1. ilmenite NiTiO3 [R-3, rhombohedral], W dopant on a Ti site (WTi), site fraction 1/8: PBEsol (remark: not the ground state) substitutional energy 3.18 eV
2. cubic NbFeNiGa [F-43m, cubic], neutral Fe-site vacancy (VFe), 32 atoms/cell: r2SCAN N(E) within ~0.4 eV of EF 0.471 states/eV per atom, spin polarization near the Fermi level 8.25 %, net spin magnetization integrated over the cell 14.1 μB, largest local magnetic moment (spin contribution) 1.712 μB
3. orthorhombic CdHg2SeTe2 [Cmc2_1, orthorhombic], (100) surface, d_slab = 20.2 Å: r2SCAN computed smallest valence-to-conduction band gap at the same k-point 0.702 eV
4. hexagonal HfNi6Ge6 [P6/mmm, hexagonal]: HSE06 (remark: doubtful: it includes the strain energy of another functional's geometry) ΔHf -0.37 eV atom⁻¹
5. monoclinic MnGa2O4 [C2/m, monoclinic]: LDA (remark: not the ground state) net spin moment 0.71 Bohr magnetons per atom
6. L12 CrPt3, (111) surface, d_slab = 8.9 Å: PBEsol computed E_gap 0.00 eV
7. monoclinic Sr2PtI [P2_1/m, monoclinic], (100) surface, d_slab = 12.3 Å: TM computed E_gap 0.00 eV
8. Mo4STe7 [P1], neutral Te vacancy (site 7 of 7), 24-atom cell, from the pure elements: optB88-vdW (remark: doubtful: it includes the strain energy of another functional's geometry) defect formation enthalpy ΔHf 2.34 eV
9. double perovskite Sr2AlTaO6, S dopant on an O site (SO), site fraction 1/24: SCAN0 computed largest spacing between adjacent energy levels near the Fermi level 5.567 eV, computed occupied-unoccupied gap 5.567 eV
10. rhombohedral AlSnS2 [R-3m, rhombohedral], (11-20) surface, d_slab = 8.6 Å: BLYP vacuum work function 4.98 eV
11. rhombohedral Sc3RhPt3 [R-3, rhombohedral], Zr dopant on a Sc site (ZrSc), 3.33% Zr doping: HSE12s N(E) within ~0.4 eV of EF 0.393 states/eV per atom
12. monoclinic BiSbOS2 [Cm, monoclinic]: PBEsol (remark: doubtful) electron band mass 0.25 m₀
13. monoclinic Ca2TiVO6 [C2/m, monoclinic], neutral Ti-site vacancy (v_Ti), 40 atoms/cell: PBEsol N(E) within ~0.4 eV of EF 0.001 states/eV per atom, net spin magnetization integrated over the cell 0.000 μB, largest local magnetic moment (spin contribution) 0.000 μB
14. trigonal Mg3Y3PdGa2 [P31m, trigonal], neutral Pd antisite on the Ga site (PdGa), 27 atoms per supercell, pure elements as reference: r2SCAN defect formation enthalpy ΔHf 0.05 eV
15. trigonal Hf5ZrC3N3 [P3m1, trigonal], Ti dopant on a Hf site (TiHf) (site 3 of 5), site fraction 1/15: r2SCAN substitutional energy 0.42 eV
16. orthorhombic FeN2 [Pnnm, orthorhombic], (010) surface, d_slab = 9.1 Å: LDA computed E_gap 0.00 eV
17. monoclinic Ag5Cu [Cm, monoclinic]: r2SCAN N(E) within ~0.2 eV of EF 0.260 states/eV per atom
18. monoclinic ZrSnS2Se2 [C2/m, monoclinic], Sb dopant on a Sn site (SbSn), site fraction 1/6: r²SCAN+D3(BJ) substitutional energy 0.52 eV
19. Au5Ag [Amm2], neutral O interstitial, 36-atom cell, Ag-rich: PBEsol defect formation enthalpy ΔHf 1.32 eV
20. hexagonal SrRuGe3 [P6_3/mmc, hexagonal]: PET-OMat-S (machine-learned potential) elastic modulus C44 40.02 GPa, ν_VRH 0.266, longitudinal sound speed in the polycrystalline material 4.772 km s⁻¹, shear sound speed (polycrystalline) 2.696 km s⁻¹, θD from elastic constants 329.6 K
21. hexagonal Ba3CaGa3 [P6_3/mmc, hexagonal], neutral Ca-site vacancy (VCa), 42 atoms per supercell, pure elements as reference: r2SCAN defect formation enthalpy ΔHf 0.24 eV
22. rhombohedral TiV2C2 [R-3m, rhombohedral], (11-20) surface, d_slab = 7.3 Å: r²SCAN+D3(BJ) N(E) within ~0.2 eV of EF 0.606 states/eV per atom
23. anti-ThCr2Si2-type Gd2BiO2, (100) surface, d_slab = 5.8 Å: PET-OMat-S (machine-learned potential) specific surface energy 0.74 J m-2
24. orthorhombic MgZn2S3 [Imm2, orthorhombic], (010) surface, d_slab = 5.8 Å: SevenNet-l3i5 (machine-learned potential) specific surface energy 0.45 J m-2
25. monoclinic Zr2CoS4 [Cm, monoclinic], (010) surface, d_slab = 5.4 Å: HSE12s largest local magnetic moment (spin contribution) 2.084 μB
26. tetragonal WMoSn [I4/mmm, tetragonal], neutral W-site vacancy (VW), 30 atoms/cell: r2SCAN average outward relaxation of the first-neighbor shell around the defect -0.036 Å, maximum atomic displacement in the host lattice 0.076 Å
27. rhombohedral MgHg3S3Se [R3m, rhombohedral], (11-20) surface, d_slab = 6.3 Å: HSE06 computed smallest valence-to-conduction band gap at the same k-point 2.029 eV
28. hexagonal Ca3PdIn3Ge2 [P-62m, hexagonal], (10-10) surface, d_slab = 12.6 Å: GAM (remark: doubtful: it includes the strain energy of another functional's geometry) specific surface energy 0.65 J m-2
29. SnB2TiO6 [R-3], neutral B vacancy, 40-atom cell: HSE06 computed largest spacing between adjacent energy levels near the Fermi level 1.060 eV, computed occupied-unoccupied gap 0.000 eV
30. monoclinic NbMn2S6 [C2/m, monoclinic]: LDA N(E) within ~0.2 eV of EF 0.489 states/eV per atom, spin polarization near the Fermi level -60.02 %, largest local magnetic moment (spin contribution) 2.424 μB
31. tetragonal PtPd3Ni4 [I4/mmm, tetragonal], (100) surface, d_slab = 3.8 Å: optB86b-vdW+SOC net spin moment 0.53 Bohr magnetons per atom
32. hexagonal CoFe [P-6m2, hexagonal], Ti dopant on a Fe site (TiFe), site fraction 1/18: PBEsol (remark: doubtful: it relaxed to a cell whose proportions differ from the given one's by over 8%) N(E) within ~0.4 eV of EF 1.531 states/eV per atom, spin polarization near the Fermi level 14.31 %, net spin magnetization integrated over the cell 18.86 μB, largest local magnetic moment (spin contribution) 1.812 μB